With PET-OMat-S+D3(BJ) (machine-learned potential), we obtain for ferroelectric LiNbO₃ a highest Γ-point phonon frequency of the simulation cell of 863.2 1/cm. With GGA-PBE, we obtain for the (112̄0) facet of lanthanum yttrium nitride (LaY₄N₅) (space group R3̄m) (5.3 Å thin film) a work function of 2.8 eV. With revTPSS, we obtain for W at the Ta position (WTa) in tantalum titanium silicide (TaTi₃Si₄) (space group Pmmm) (sublattice concentration 1/4) (remark: doubtful: it includes the strain energy of another functional's geometry) a ΔE_sub of 0.7 eV. With GGA-PBE, we obtain for a neutral N vacancy defect (VN) in Sr₂BN₂Br (space group R3̄m) (24-atom simulation cell) a total spin moment per cell of 0.930 μB and a maximum spin magnetic moment on a single atom of 0.267 μB. With MEAM (force field), we obtain for the (001) surface of Mn (space group P4132) (7.4 Å film) a surface energy per unit area of 1.6 J m-2. With GGA-PBEsol, we obtain for GeSi5N8 (space group Pm) an E_form of -1.0 eV atom⁻¹. With Stillinger-Weber (force field), we obtain for ordered Cd₀.₆Hg₀.₂Zn₀.₂Te (space group P1) an atomic volume of 33 A^3/atom. Calculations on hafnium tantalum niobium carbide (HfTaNbC₃) (space group I4mm) with PET-OMat-S (machine-learned potential) yield a Voigt–Reuss–Hill shear modulus of 178.4 GPa, an E_Hill of 440.1 GPa, an elastic constant C11 of 505.7 GPa, an elastic constant C12 of 200.7 GPa, an elastic constant C13 of 119.6 GPa and an elastic constant C33 of 584.0 GPa. Calculations on wolframite-type MgWO₄(001) surface (9.9 Å thin film) with HSE06@PBE yield an ionization potential of 8.4 eV. Calculations on Tl at the Hg position (TlHg) (site 1 of 2) in mercury indium telluride (Hg₅In₂Te₈) (space group I4̄m2) (sublattice concentration 1/10) with GGA-PBEsol (remark: doubtful) yield a ΔE_sub of 0.3 eV. With GGA-PBEsol, we obtain for the (110) surface of Fe3Si (space group Fm-3m) (5.9 Å film) a net magnetic moment μ of 1.5 Bohr magnetons per atom. With PBE+D3(BJ), we obtain for Cs2Pb2BrCl5 (space group I4/mmm) an atomic volume of 37 A^3/atom.